{"compound": "Ga2AlSb3", "space_group": "P63mc", "system": "(10-10) surface, 11.2 Å film", "method": "TM", "calculated smallest direct gap [eV]": 0.591}